DFT results

polar orthorhombic (Pca21) HfO2 with Ba on 3.12% of the cation sites and compensating vacancies on 1.56% of the O sites, (001) film at -1% biaxial strain, one quasi-random Hf31BaO63 cell, uniform polarization reversal through the tetragonal structure
functional: PBEsol
remark: not checked against measurements
transition-state energy for polarization switching, relative to the initial polar state: 87.6 meV per formula unit
energy offset of the reversed-polarization state from the starting state, without dopant migration: 50.8 meV per formula unit
ferroelectric polarization Ps along c, half of the total reversal 2P_s: 51.1 μC cm⁻²

polar orthorhombic (Pca21) ZrO2 with uncompensated vacancies on 6.25% of the O sites, stress-free, Zr32O60 cell, uniform polarization reversal with oxygen crossing the cation planes, through Pbcm
functional: LDA
remark: not checked against measurements
transition-state energy for polarization switching, relative to the initial polar state: 67.7 meV per formula unit
energy offset of the reversed-polarization state from the starting state, without dopant migration: 3.6 meV per formula unit
ferroelectric polarization Ps along c, half of the total reversal 2P_s: 60.9 μC cm⁻²